Calculated properties

## hydrogen interstitial defect in a-Sn-Zn-O, Sn/Zn = 2/1, site average
HISS results
remark: a learned potential made the glass; not checked against measurements
lowest single-hop barrier (charge +1, the proton moves to another O): 0.66 eV

## β-Ga$_{2}$O$_{3}$ (010) surface without adsorbates, surface Ga atom (bonded to 3 O, and to N of the adsorbate; 0.2 Å below the adsorbate-free surface's top heavy atom) beside reacted trisilylamine (split into H8NSi3 (on Ga and O) and H (on Ga)), coverage = 0.73/nm2
r2SCAN ΔSCF on r2SCAN+rVV10 geometries results
remark: its lab check passed, but had no case like this; the surface is metastable, as it has a lower form; other products may be lower
core-level Ga 2p3/2 binding-energy shift (relative to the substrate's own line): 0.08 eV
initial-state part of the Ga 2p3/2 shift (relative to the substrate's own line): 0.22 eV
final-state (screening) part of the Ga 2p3/2 shift (relative to the substrate's own line): -0.14 eV

## InGaZnO4 in P2/m, Hf on In's site next to W on In's site, with its cations ordered, on the In site with 6 O neighbours at a mean 2.19 Å and the In site with 6 O neighbours at a mean 2.19 Å, net spin 1 μB at charge +3 and 2 μB at charge +2, in a metastable form at charge +2
HSE results
remark: the pair isn't bound at some charges; such energies were too low in their lab check
vertical photoionization energy (electron release from charge +2): 1.47 eV
vertical emission energy if radiative (hole capture at charge +2): 1.55 eV

## cubic Y2O3 in Ia-3, Sb on Y's site, on the Y site with 6 O neighbours at a mean 2.28 Å, net spin 1 μB at charge -1 and 0 μB at charge -2
HISS results
remark: one charge is never the lowest (negative U); such values missed their lab check
relaxation energy (charge -1, from the geometry of charge -2): 1.12 eV
Huang Rhys factor (charge -1, from the geometry of charge -2): 37
effective phonon energy (charge -1, along the -1/-2 configuration coordinate): 25 meV
relaxation energy (charge -2, from the geometry of charge -1): 1.24 eV
Huang Rhys factor (charge -2, from the geometry of charge -1): 38
effective phonon energy (charge -2, along the -1/-2 configuration coordinate): 28 meV

## monoclinic ZrO2 in P21/c, Mg on Zr's site next to Nb on Zr's site, in its lowest form at each charge
DD-r2SCAN results
remark: the pair may not be bound; not checked against measurements
relaxation volume (charge -3, Fermi level at the valence band top): 5.9 Å³
relaxation volume (charge -3, Fermi level at the conduction band bottom): 5.0 Å³

## zincblende Ge$_{0.5}$Si$_{0.5}$ in F$\bar{4}$3m, cobalt dopant on a silicon site, ordered approximant, 1×10²⁶ neutral defects/m³, unpaired electrons per defect: 1
PBEsol (partly with r2SCAN force constants) + T-matrix and Boltzmann transport results
remark: the same calculation in r2SCAN missed its lab check; leaves out scattering by the defect's spin or reorientation; rough, as its electronic state depends on the k-points; the real, disordered material conducts heat much less well
reduction of the lattice thermal conductivity at 300 K: 72 %
added thermal resistivity at 300 K: 23 m K/kW

## aqueous conversion of [WO(C2HO4)(C2O4)2(H2O)]⁻ (pentagonal bipyramidal, singlet, ligand bound by 5 carboxyl O, protonated at carboxyl O) to [WO2(C2HO4)(C2H2O4)(C2O4)]⁻ (octahedral, singlet, ligand bound by 4 carboxyl O, protonated at carboxyl O ×3), balanced by liquid water; ligand, in any protonation state: oxalate
PBE0-D3(BJ)/SMD//B3LYP-D4 with no outer waters results
remark: not checked against measurements
standard Gibbs energy change at 25 °C: -9.3 kJ/mol

## regular Si-Si bond with an added O atom near the SiO$_{2}$/relaxed Si$_{0.25}$Ge$_{0.75}$(001) interface, 0.7 Å from interface 2 on the Si$_{0.25}$Ge$_{0.75}$ side
TASK results
remark: one site in one model; one charge is only metastable; its rebonding leaves an atom further out short of a bond; the same calculation in HSE06 missed its lab check
transition level above valence band of Si0.25Ge0.75 (0/-1): 2.61 eV
transition level above valence band of Si0.25Ge0.75 (0/-2): 1.75 eV
transition level above valence band of Si0.25Ge0.75 (-1/-2): 0.89 eV

## WSi2 in I4/mmm, free-standing 3.12 nm thick (001) film, 24 atomic layers, both faces Si-terminated and cut 1.29 Å above the next W layer, 300 K, current along [010]
PBEsol + non-self-consistent spin-orbit coupling on rescaled r2SCAN geometries results
remark: not checked against measurements
ballistic conductance per width (Fermi level shifted by -0.2 eV): 11.1 G₀/nm
ballistic conductance per width (Fermi level shifted by -0.1 eV): 8.14 G₀/nm
ballistic conductance per width (Fermi level shifted by +0.1 eV): 9.35 G₀/nm
ballistic conductance per width (Fermi level shifted by +0.2 eV): 10.7 G₀/nm

## wurtzite AlN, yttrium-magnesium pair (Y$_\text{Al}$–Mg$_\text{Al}$), q = +1, S = 1, approximate C1 symmetry
PBEsol on HSE06 geometries results
net spin on all the Al atoms: 0.04 electrons
net spin on all the Mg atoms: 0.02 electrons
net spin on all the N atoms: 1.89 electrons
net spin on all the Y atoms: 0.05 electrons

## luzonite Ga3AlAs4 in P-43m, Pb on Al's site, an ordered alloy
r²SCAN results
Bader charge of the Pb atom (defect charge +1): 0.60 e
Bader charge of the Pb atom (defect charge 0): 0.58 e

## interstitial H near the interface of amorphous La2O3 on amorphous SiO2, 2.4 Å into the amorphous SiO2 from interface 1, bonded to 1 O at charge +1, bonded to 1 Si at charge -1
TASK results
remark: one site in one model; a metastable level in HSE06; includes a wider rearrangement of the stack; not converged with the cell's size; the same calculation in HSE06 missed its lab check
transition level above valence band of amorphous La2O3 (0/-1): 1.51 eV